Q: What does r²SCAN give for the (1 1 3) ScRh2Sn2 surface (Pmmn, #59)?
A: The WF is 4.20 eV.

Q: What does r2SCAN+rVV10 give for Lu4SiS3 (I4/mmm)?
A: The enthalpy of formation is -1.89 eV/atom.

Q: What does r²SCAN give for BaCa7Zr12O32 (Cm, #8)?
A: The shear elastic modulus is 49 GPa and the modulus of elasticity is 129 GPa.

Q: What does r2SCAN+U give for BaMn2V2O8 (I41/acd, #142)?
A: The maximum atomic magnetic moment μ_max is 4.15 Bohr magnetons, the saturation magnetization is 0.00 T and the lowest energy among non-FM spin configurations, referenced to FM is -42 meV per magnetic atom.